DFT results

r2SCAN gives TmAuAl (Pnma) a bandwidth of hyperbolic dispersion of 0.00 eV and a ⟨ε2^inter⟩ (800–2500 nm) of 33.